First-principles data

Q: What does DFT (PBEsol) give for BeAl2CSi (P3m1) (at 3 GPa)?
A: The density of states within about 0.2 eV of the Fermi level is 0.105 states/eV per atom.

Task: estimate the rSCAN result for ordered Ta0.5Nb0.5Co3 (P-6m2) (+0.75% uniaxial strain along [11-20]).
Answer: calculated band gap 0.0 eV

Q: What does DFT (PBEsol) give for PbHg3SeTe3 (P4/mmm) (on the lattice of CdHg3SeTe3)?
A: The mean distance to the nearest neighbour is 2.959 Å and the mean distance from the Pb site to its 6 nearest neighbours is 2.966 Å.

Task: estimate the r2SCAN meta-GGA result for La5YO9 (P3m1) (remark: doubtful).
Answer: mean electron mass 1.43 m_e

Q: What does PBE+D3 give for cubic lanthanum aluminium oxide (Pm-3m) (+3% uniaxial strain along [110], other dimensions held)?
A: The hole mass (harmonic mean over directions) is 0.925 m_e, the energy relative to the unstrained cell is 11.26 meV/atom and the uniaxial stress, positive in tension is 10.64 GPa.

Q: What does r2SCAN meta-GGA give for ordered PtPdGe0.5Si1.5 (Pm) (-1.5% uniaxial strain along [001])?
A: The longest distance from Pt to its first shell of neighbours is 3.048 Å and the mean transverse strain is 0.542 %.

Q: What does HSE06 hybrid DFT give for ordered In0.5Al0.5P0.5Sb0.5 (Pmm2)?
A: The calculated smallest direct gap is 0.677 eV.

Q: What does PBE+D3(BJ) give for VSe2 (P-3m1) (on the lattice of VS2)?
A: The mean distance to the nearest neighbour is 2.414 Å and the mean distance from the Se site to its 3 nearest neighbours is 2.414 Å.

Task: estimate the GFN1-xTB (tight binding) result for SnSi11 (C222) (+1.5% biaxial strain in the (001) plane).
Answer: volume 18 Å³/atom

Task: estimate the r2SCAN meta-GGA result for TaTiRe2 (P2/m).
Answer: density of states within about 0.2 eV of the Fermi level 0.483 states/eV per atom

Task: estimate the DFT (PBEsol) result for ordered Ge0.5Si0.5O2 (Cmmm) (+2.4% biaxial strain in the (001) plane, other dimensions held).
Answer: energy relative to the unstrained cell 14.49 meV/atom and mean in-plane stress, positive in tension 10.92 GPa

Task: estimate the r2SCAN meta-GGA result for Cd2PbSSe2 (I-4m2) (on the lattice of Cd2HgSSe2).
Answer: mean electron mass 0.28 m_e